Simulation summary

LDA+SOC predicts that K3RbBeAs2 (space group R3m) (remark: doubtful) has an orientationally averaged effective hole mass (harmonic average) of 2.691 m_e. PET-OMat-S (machine-learned potential) gives LaYPd2 (space group P4/mmm) a shear modulus (VRH average) of 19.77 GPa, a VRH Young's modulus of 54.64 GPa, an elastic constant C11 of 108.4 GPa, an elastic constant C12 of 61.28 GPa, an elastic constant C13 of 59.22 GPa and an elastic constant C33 of 118.0 GPa.